Simulation summary

crystal, system, method, remark, impurity segregation energy at the preferred site with respect to an interstitial position in bulk Cu (negative = exothermic) [eV]
C at the Σ13 (320)[001] symmetric tilt grain boundary in fcc Cu, one solute atom per 0.69 nm², RPBE, the same calculation in r2SCAN missed its lab check, -0.50